Computed values

An O atom (bonded to 3 In and 1 Ga; 3.72 Å from the defect) at an O vacancy holding two H (charge +2; as one H on metal and a hydroxyl; the missing O was bonded to 2 In and 2 Zn; nearest metals In at 2.0 Å, Zn at 2.2 Å, In at 2.4 Å, Zn at 2.7 Å and Zn at 3.1 Å) in amorphous In-Ga-Zn-O (In:Ga:Zn = 3:1:1) was studied in DFT-r2SCAN (remark: such values missed their lab check; a learned potential made the glass), where its quadrupole coupling C_Q of ¹⁷O equals -1.60 MHz and its field-gradient asymmetry η equals 0.80. An O atom (bonded to 1 In, 1 Ga and 2 Zn; 2.50 Å from the defect) at interstitial H (charge -1; as H on metal; nearest metals In at 1.8 Å, Zn at 2.1 Å, In at 2.8 Å, Ga at 3.1 Å and Zn at 3.3 Å) in amorphous InGaZnO₄ generated with a cooling rate of 270 K/ps was studied in DFT-r2SCAN (remark: such values missed their lab check; a learned potential made the glass; usually not the lowest form at this charge; includes a lasting rearrangement of the glass), where its quadrupole coupling C_Q of ¹⁷O equals -3.66 MHz and its field-gradient asymmetry η equals 0.55. Within DFT-r2SCAN, an O atom (bonded to 2 In, 1 Ga and 1 Zn at 1.86 to 2.41 Å) in amorphous In-Ga-Zn-O (In:Ga:Zn = 4:2:3) (quenched sample no. 6, free of defects) (remark: such values missed their lab check; a learned potential made the glass) is found to have a quadrupole coupling C_Q of ¹⁷O of 1.63 MHz and a field-gradient asymmetry η of 0.39. Within HSE06 on r²SCAN geometries, an O atom (bonded to 3 In and 1 Zn; 2.93 Å from the defect) at an O vacancy holding one H (charge +1; as H on metal; the missing O was bonded to 3 In; nearest metals In at 2.1 Å, In at 2.3 Å, In at 2.5 Å, In at 3.1 Å and In at 3.2 Å) in a-InZnO (In:Zn = 5:1) (remark: such values missed their lab check; a learned potential made the glass) is found to have a quadrupole coupling C_Q of ¹⁷O of 3.96 MHz.